DFT results

[DFT (r2SCAN)] silver zinc antimonide AgZnSb (space group Aem2, #39): DOS at the Fermi level = 0.055 per eV per atom
[DFT (r2SCAN)] Ti-Fe-Al compound TiFe₅Al₄ (space group P4/mmm, #123): DOS at the Fermi level = 0.50 per eV per atom
[DFT (r2SCAN)] Zr-Co-Ga compound ZrCoGa (space group P6̄2m, #189): DOS at the Fermi level = 0.60 per eV per atom
[DFT (r2SCAN)] niobium gold tin boride Nb₄AuSnB₂ (space group P6̄m2, #187): DOS at the Fermi level = 0.46 per eV per atom
[DFT (r2SCAN)] rhenium phosphide Re₂P (space group Pnma, #62): DOS at the Fermi level = 0.42 per eV per atom
[DFT (r2SCAN)] Sc₅SiO₅ (space group C2/m, #12): DOS at the Fermi level = 0.18 per eV per atom
[DFT (r2SCAN)] Nb-Ru-Ga compound Nb₃Ru₄Ga (space group R3̄m, #166): DOS at the Fermi level = 0.72 per eV per atom
[DFT (r2SCAN)] Sc-Cu-Zn compound Sc₃Cu₂Zn₉ (space group Immm, #71): DOS at the Fermi level = 0.49 per eV per atom
[DFT (r2SCAN)] TiCrB3 (space group Cmcm): DOS at the Fermi level = 0.46 per eV per atom
[DFT (r2SCAN)] Ti-Ni-Ru compound Ti₄NiRu₃ (space group Pmmm, #47): DOS at the Fermi level = 0.35 per eV per atom
[DFT (r2SCAN)] copper platinum selenide Cu₂PtSe₄ (space group Imma, #74): DOS at the Fermi level = 0.49 per eV per atom
[DFT (r2SCAN)] Pt-Ga-Sn compound Pt₈Ga₂Sn (space group C2/m, #12): DOS at the Fermi level = 0.47 per eV per atom
[DFT (r2SCAN)] Hf-Ta-Ni compound Hf₃TaNi₁₂ (space group P4/mmm, #123): DOS at the Fermi level = 0.73 per eV per atom
[DFT (r2SCAN)] Pu-Ru compound Pu₅Ru₃ (space group I4/mcm, #140): DOS at the Fermi level = 1.59 per eV per atom
[r2SCAN+U] bismuth cobalt oxide Bi₂CoO₆ (space group P4₂/mnm, #136): DOS at the Fermi level = 0.14 per eV per atom
[DFT (r2SCAN)] NiGa (space group C2/m): DOS at the Fermi level = 0.42 per eV per atom
[r2SCAN+rVV10] Pb₂BiAuTe₂S₃ (space group Pmmn, #59): DOS at the Fermi level = 0.071 per eV per atom
[DFT (r2SCAN)] Li-Sr-Pd compound LiSrPd (space group P4/nmm, #129): DOS at the Fermi level = 0.39 per eV per atom
[DFT (r2SCAN)] Hf-Zr-Ti compound HfZrTi (space group P6̄m2, #187): DOS at the Fermi level = 0.86 per eV per atom
[DFT (r2SCAN)] Sc-Ti-Rh compound ScTi₄Rh₅ (space group P4/mmm, #123): DOS at the Fermi level = 1.04 per eV per atom
[DFT (r2SCAN)] Hf-Zn compound Hf₃Zn₁₁ (space group Immm, #71): DOS at the Fermi level = 0.41 per eV per atom
[DFT (r2SCAN)] Ni-Pd compound Ni₁₃Pd₂ (space group P1̄, #2): DOS at the Fermi level = 1.16 per eV per atom
[DFT (r2SCAN)] Ba7Ga4Ge9 (space group Fmm2): DOS at the Fermi level = 0.37 per eV per atom
[DFT (r2SCAN)] Ti5Pd9P7 (space group Amm2): DOS at the Fermi level = 0.43 per eV per atom